Calculated properties

With HISS, we obtain for the O-site N dopant in amorphous InGaZnO (In/Ga/Zn = 3/2/1) (nearest neighbors of the original O atom: Ga (1.88 Å), Zn (1.98 Å), In (2.36 Å), In (2.58 Å)) (remark: a learned potential made the glass; not checked against measurements, and a related check on crystals missed; a single hole may be bound too weakly; one site in one model) an effective correlation energy U of 0.06 eV.